Calculated properties

Task: estimate the r2SCAN+rVV10//rev-vdW-DF2 result for the reaction SiHCl3* → SiCl3* + H* on Si-terminated NbSi2(10-12) (remark: the same calculation in rev-vdW-DF2 missed its lab check; the saddle is mainly another motion than the bond's breaking).
Answer: E_a from the adsorbed reactant 0.14 eV and transition-state energy referenced to the vapor-phase reactant -0.26 eV

Task: estimate the r2SCAN on HSE06 geometries result for the H interstitial in monoclinic ZrO2 (space group P21/c, monoclinic) (charge 0, spin 1/2, about C1 symmetry, nucleus: Zr with 7 O at 2.13 to 2.26 Å and 1 H at 2.36 Å, with the most spin) (remark: not checked against measurements; this charge is never the stable one).
Answer: quadrupole interaction constant eQV_zz/h for zirconium-91 -12.5 MHz

Task: estimate the ωB97M-V/SMD//B3LYP-D4 result for the first transition state (TS1) along the pathway by which HCl breaks the Ti–O bond of Ti(OH)2F-OTi(OH)3 (a cluster representing TiO2) in water (3 further explicit waters, etchant at 1 mol/L, its parts already together, a path on which the metal first binds the new group; at this point: Ti-Cl forms).
Answer: Wiberg bond index of the Ti–O bond to the leaving group 0.96, partial charge on the central Ti from IAO population analysis 1.55 e, IAO charge q(O) of the leaving atom -0.74 e and Wiberg index of the developing Ti···Cl bond 0.12

Q: What does r2SCAN+rVV10 give for AlH3(NMe3) adsorbed on bare Ru(0001) (coverage 0.99 per nm², intact)?
A: The Q_Bader(adsorbate), net is 0.85 e and the adsorption-induced work function change is -2.41 eV.

Task: estimate the r2SCAN ΔSCF on r2SCAN+rVV10 geometries result for a surface Si atom (bonded to 3 Si, and to Si of the adsorbate; level with the adsorbate-free surface's top heavy atom) beside the adsorbed product of the step Si-H* + Si(OEt)4 → Si-Si(OEt)3* + EtOH on H–Si(100)(2×1) with one Si–H bond per dimer atom (areal coverage of 0.85 per square nanometer) (remark: its lab check passed, but had no case like this; the product may have lower forms).
Answer: Si 2p3/2 binding energy (referenced to the vacuum level of the adsorbate-free surface, calibrated to one measured line) 103.86 eV, E_B(Si 2p3/2) − E_B(substrate Si 2p3/2) 0.01 eV, initial-state Si 2p3/2 chemical shift referenced to the substrate signal -0.13 eV and final-state relaxation term in BE(Si 2p3/2) − BE(substrate Si 2p3/2) 0.14 eV

Q: What does CCSD(T)//ωB97X-D3(BJ) give for the gas-phase ion-pair dissociation e⁻ + TaF2Cl3 → TaF2Cl2⁺ + Cl⁻ + e⁻ (remark: not checked against measurements)?
A: The 0 K thermochemical threshold energy is 7.84 eV.

Q: What does r2SCAN on r2SCAN+rVV10 geometries give for an N atom (in C9H17HfN2; bonded to 2 C and Hf, and to Mo of the surface) of reacted HfCp(NMe2)3 (split into C9H17HfN2 (on Mo and O) and C2H6N (on Mo)) on 0.5 ML O(3-fold hollow)/Mo(110)-(2×1) (areal coverage of 0.89 per square nanometer) (remark: other products may be lower)?
A: The Bader charge on N in the ground state is -1.26 e, the Bader charge of N with the core hole (hole charge included) is -1.20 e and the ΔN_Bader of the adsorbate (core-hole state minus ground state, overestimates charge transfer) is 0.53.

Task: estimate the transition-state theory on HSE06-D3(BJ)//r2SCAN+rVV10 result for Hf(NO3)4 adsorbed on amorphous MoO3 with an OH density of 4.1 nm⁻², as a model of native Mo oxide (1.46 nm² supercell, gas pressure 10 Pa) (remark: not checked against measurements; one patch of a glass that a learned potential made).
Answer: log10 θ_eq of the intact molecule at 250 °C, neglecting reactions -8.2